{"compound": "In3Al2P5", "space_group": "Cm", "system": "neutral In vacancy (site 2 of 3), 30-atom cell, from the pure elements", "method": "LDA", "remark": "doubtful: it includes the strain energy of another functional's geometry", "energy of formation [eV]": 4.7}
{"compound": "K2Pb2AsSb", "space_group": "P3m1", "system": "neutral Sb interstitial, 24-atom cell, from the pure elements", "method": "LAK", "remark": "doubtful: it includes the strain energy of another functional's geometry", "energy of formation [eV]": 2.3}
{"compound": "C1 S2 V2", "space_group": "P-3m1", "system": "neutral C monovacancy, 35-atom cell, from the pure elements", "method": "r2SCAN+D3(BJ)", "energy of formation [eV]": 1.7}
{"compound": "Al6 As7 Ga1", "space_group": "I-4m2", "system": "neutral H at an interstitial site, 28-atom cell, from the pure elements", "method": "r2SCAN+rVV10", "remark": "doubtful: it includes the strain energy of another functional's geometry", "energy of formation [eV]": 1.9}
{"compound": "Ba3Ga4Si2", "space_group": "C2/m", "system": "neutral Si interstitial, 27-atom cell, from the pure elements", "method": "BEEF-vdW", "remark": "doubtful: it includes the strain energy of another functional's geometry", "energy of formation [eV]": 1.2}
{"compound": "Au11 Pt1 Sr1", "space_group": "P-1", "system": "neutral Au monovacancy (site 2 of 7), 26-atom cell, from the pure elements", "method": "r2SCAN+SOC", "remark": "doubtful: it includes the strain energy of another functional's geometry", "energy of formation [eV]": 0.9}
{"compound": "Cd6 S5 Se1", "space_group": "R3", "system": "neutral S monovacancy (site 3 of 3), 24-atom cell, from the pure elements", "method": "PBEsol", "energy of formation [eV]": 2.9}
{"compound": "Cl1 Rh1 Te1", "system": "neutral Cl-on-Te antisite defect in a sheet, 36-atom cell, from the pure elements", "method": "PBEsol", "energy of formation [eV]": 0.9}
{"compound": "Bi1 Ga1 Ge2 Te5", "space_group": "R3m", "system": "neutral Ge-on-Bi antisite defect, 36-atom cell, from the pure elements", "method": "vdW-DF-cx", "remark": "doubtful: it includes the strain energy of another functional's geometry", "energy of formation [eV]": 0.1}
{"compound": "Ni9 Sb1 Sn2", "space_group": "I4/mmm", "system": "neutral Ni monovacancy (site 2 of 4), 48-atom cell, from the pure elements", "method": "r²SCAN", "energy of formation [eV]": 0.5}
{"compound": "Al4 Au3 Ca2 Mg1", "space_group": "P-4m2", "system": "neutral Mg-on-Al antisite defect (site 2 of 3), 30-atom cell, from the pure elements", "method": "r²SCAN", "energy of formation [eV]": 0.2}
{"compound": "In4 Mg1 Se8 Sn1", "space_group": "R3m", "system": "neutral Se monovacancy (next to 3 In and 1 Sn), 28-atom cell, from the pure elements", "method": "optPBE-vdW", "remark": "doubtful: it includes the strain energy of another functional's geometry", "energy of formation [eV]": 0.4}